Calculated properties

Formula	Symmetry	Case	Method	Calculated largest spacing between adjacent energy levels near the Fermi level [eV]	Calculated gap between the highest occupied and lowest unoccupied levels [eV]
Al₂InSb₃	Cm, #8	neutral point defect V_In, 30-atom simulation cell	PBEsol+D3(BJ)	0.703	0.000